Calculated properties

Within r2SCAN, ErTc2 (space group P63/mmc) is found to have an imaginary part of the interband dielectric function at 0.5 eV of 96, an imaginary part of the interband dielectric function at 0.75 eV of 83, an imaginary part of the interband dielectric function at 1 eV of 66, an imaginary part of the interband dielectric function at 1.25 eV of 49, an imaginary part of the interband dielectric function at 1.5 eV of 43 and an imaginary part of the interband dielectric function at 2 eV of 28.
Rb2Na2BaF7 (space group #12) was studied in r2SCAN, where its splitting between the highest spin-up and highest spin-down valence states equals 0.02 eV.